| Crystal | Case | Method | Remark | Energy of the heaped or upright form less the flat-lying form [eV] |
|---|---|---|---|---|
| 4-atom copper nucleus on clean TiN(111) (Ti-terminated) | not reacted with the substrate | r²SCAN+rVV10 | this method missed its lab check; the program warned about an electronic state; the slab's magnetism may be an artefact | 1.33 |